When an In atom (bonded to 5 O; 3.92 Å from the defect) at an O vacancy holding two H (charge +2; as one H on metal and a hydroxyl; the missing O was bonded to 2 In and 1 Ga; nearest metals Ga at 1.7 Å, In at 2.0 Å, In at 2.4 Å, Ga at 3.3 Å and Zn at 3.8 Å) in amorphous InGaZnO4 of low density (4.75 g/cm³) is calculated with LAK on r2SCAN geometries (remark: such values missed their lab check, which had only other elements; a learned potential made the glass), the C_Q(¹¹⁵In) is 304 MHz.